Calculated properties

Q: What does WC give for ZnSiN2 (R-3m)?
A: The electron effective mass is 0.43 m_e.

Task: estimate the r2SCAN+D3(BJ) result for Mg2Ga2S2Se3 (P-3m1).
Answer: electron effective mass 0.17 m_e